Computed values

Formula	Case	Method	Remark	Result
hydroxylated m-HfO₂(-111) with 2.3 terminal OH, 2.3 bridging OH and 2.3 H₂O per nm²	C atom (in C5HF6O2; bonded to H and 2 C) of reacted hexafluoroacetylacetone (enol) (split into C5HF6O2 (on Hf) and H (on O)), 0.76 nm⁻² coverage	r2SCAN ΔSCF on r2SCAN+rVV10 geometries	its lab check passed, but had no case like this; other products may be lower	C 1s binding energy (referenced to the vacuum level of the adsorbate-free surface, calibrated to one measured line) 289.77 eV
near-interface C_O plus H in an a-HfO₂/a-InGa₃Zn₂O₈ stack	a-InGa₃Zn₂O₈ side of interface 2, d = 6.8 Å	HSE	one site in one model; shallow levels aren't counted; the passivant doesn't stay bonded at the defect; includes a wider rearrangement of the stack	energetically favored charge state with the Fermi level at the top of the valence band of amorphous InGa₃Zn₂O₈ 7 e; equilibrium charge state at EF = EC in a-InGa₃Zn₂O₈ -1 e
non-crystalline In-Zn oxide of metal composition In:Zn = 1:1	Zn atom (bonded to 5 O; 3.00 Å from the defect) at interstitial H (charge +1; as a hydroxyl; nearest metals In at 2.4 Å, Zn at 2.4 Å, In at 2.7 Å, Zn at 2.7 Å and In at 2.7 Å)	LAK on r2SCAN geometries	such values missed their lab check; a learned potential made the glass	⁶⁷Zn quadrupolar coupling constant C_Q -34.8 MHz
non-crystalline In-Zn oxide of metal composition In:Zn = 2:1	O atom (bonded to 4 In; to 3 In without the defect; 2.63 Å from the defect) at an O vacancy holding two H (charge +2; as one H on metal and a hydroxyl; the missing O was bonded to 3 In and 1 Zn; nearest metals In at 2.1 Å, In at 2.1 Å, In at 2.6 Å, Zn at 2.9 Å and In at 3.2 Å)	LAK on r2SCAN geometries	such values missed their lab check; a learned potential made the glass	¹⁷O quadrupolar coupling constant C_Q 3.41 MHz